HSE06 hybrid DFT run on GeSi7O16 (P3121) finished: theoretical band-gap energy = 7.24 eV
r2SCAN meta-GGA run on triclinic Cu₂InAlSe₃S (P1, No. 1), (11-1) surface plane finished: surface energy γ = 0.47 J/m^2